We ran transition-state theory on optB88-vdW//r2SCAN+rVV10 (no better than guessing on published processes) on the initial uptake of bis(ethylcyclopentadienyl)ruthenium after the inhibitor butylamine (100 Pa; a full layer wherever it stays) on clean TiN(100) slab versus an a-Si3N4 slab with mixed termination (4.3 NH2 + 4.3 NH per nm²) (precursor partial pressure 10 Pa) (remark: r2SCAN+rVV10 missed its lab check on sticking probabilities; first steps on ideal surfaces, not a film's selectivity; one patch of a glass that a learned potential made; the slab has a lower form; this approach missed its lab check on selectivity; uptake on Si3N4 is rough; uptake on TiN(100) is rough) and found that its log10 of the uptake rate ratio, TiN(100) versus Si3N4, 250 °C is -10.8 and its log10 of the uptake rate ratio, TiN(100) versus Si3N4, 350 °C is -7.5.